DFT results

DFT-LDA run on SnGeSeTe (space group Pm), under biaxial strain of -1.5% in the (001) plane finished: volume = 25.6 Å³ per atom
SOGGA run on Sr4SbAsBr2 (space group I-4m2) finished: formation energy from the elements = -1.53 eV/atom
PBEsol+DMFT run on Pd3Pt3NiSn (space group Amm2) finished: largest long-lived d-shell local moment in the paramagnetic state = 0.532 μB, maximum equal-time d-shell moment = 1.084 μB, quasiparticle mass enhancement 1/Z = 1.331
optPBE-vdW run on Au2ZnIn3 (space group Pn-3m) finished: volume = 24.0 Å³ per atom
GGA-PBEsol run on PtNi4 (space group I4/mmm), collinear AFM, moments changing sign from one (110) plane to the next finished: crystal density = 12.58 g/cm3, average distance from each atom to its closest neighbor = 2.445 angstrom
r2SCAN meta-GGA run on HfCr2C2 (space group R-3m) (remark: doubtful: a missing or small moment may come from starting with too little spin, or none) finished: density of states within about 0.2 eV of the Fermi energy = 0.807 states/eV per atom
r²SCAN+rVV10 run on NbMoW4CN5 (space group Pm) finished: density of states within about 0.4 eV of the Fermi energy = 0.420 states/eV per atom
r2SCAN meta-GGA run on ordered Si0.5Ge0.375Sn0.125 (space group Pmm2) finished: min. optical phonon freq. at Γ (imag. as negative) = 78.03 1/cm
GW (G0W0 from PBEsol) run on CaZnOTe (space group P63mc) finished: computed smallest valence-to-conduction band gap at the same k-point = 2.615 eV
r²SCAN+rVV10 run on CoC4N2H4Br2 (space group Cmmm) finished: formation energy from the elements = -0.23 eV/atom
r²SCAN+D3(BJ) run on HfTi2Te6 (space group P-31c) finished: density of states within about 0.4 eV of the Fermi energy = 0.426 states/eV per atom, total energy with respect to the P-31m configuration with 67% unlike-atom pairs = -0.448 meV atom⁻¹
MACE-MPA-0 (machine-learned potential) run on MnFe5Co2 (space group Pmmm) finished: min. optical phonon freq. at Γ (imag. as negative) = 145.0 1/cm